Simulation summary

At the PBEsol on r²SCAN+rVV10 geometries level, a shorted capacitor of tetragonal (P42/nmc) ZrO2 (100) between Ru(0001) electrodes (8 cation planes thick, clamped to the polar phase's lattice, pseudocubic indices, fourfold axis in the plane along the polar phase's long axis, hcp Ru strained to fit the film, abrupt single-domain model) (remark: not checked against measurements; the electrode is strained by up to 5.5%; the film's middle turned polar) shows an energy difference ΔE with respect to the equivalent polar-film capacitor of 34 meV per formula unit. According to RPBE on r²SCAN+rVV10 geometries, a shorted capacitor of monoclinic (P21/c) Hf0.5Zr0.5O2 (001) between Ni(001) electrodes (8 cation planes thick, ordered alloy, clamped to the polar phase's lattice, twofold axis a along the polar phase's long axis, fcc Ni strained to fit the film, abrupt single-domain model) (remark: not checked against measurements) has an energy difference ΔE with respect to the equivalent polar-film capacitor of -114 meV per formula unit and a part of the energy relative to the polar capacitor that comes from the two interfaces and the field of -0.39 J/m2.